DFT results

Q: What does r²SCAN+U give for KBaMnFe3O7 (space group #173)?
A: The magnetization M is 0.0 Bohr magnetons per atom.

Task: estimate the HSE06 result for α-CsSnI3.
Answer: formation enthalpy -1.0 eV per atom

Task: estimate the r2SCAN result for the lithium magnesium tantalum oxide Li2MgTa2O7 (space group #8).
Answer: magnetization M 0.0 Bohr magnetons per atom

Task: estimate the r²SCAN+rVV10 result for the rubidium platinum chromium sulfide Rb2Pt2CrS4 (space group #69).
Answer: ρ 5.54 g/cm3, energy relative to the most stable decomposition products 60 meV per atom and cohesive energy (E_coh) 4.26 eV per atom

Task: estimate the r²SCAN+rVV10 result for the rubidium plutonium fluoride Rb2PuF6 (space group #166) (remark: the magnetic order is undecided).
Answer: maximum local moment m_max 3.50 μ_B, magnetisation μ_0M 0.17 T and FM stabilisation energy against the most favourable competing order 0.0 meV per magnetic atom

Task: estimate the r2SCAN result for LiCoAlH5 (space group P4/nmm).
Answer: cell volume per atom 7 Å³/atom

Q: What does r²SCAN+rVV10 give for the lithium barium antimonide Li2BaSb2 (space group #139)?
A: The ρ is 4.89 g/cm3, the energy relative to the most stable decomposition products is -31 meV per atom and the cohesive energy (E_coh) is 3.16 eV per atom.

Task: estimate the r2SCAN result for MgSO4 (space group I-4).
Answer: electronic dielectric permittivity ε_el (r2SCAN meta-GGA) 1.94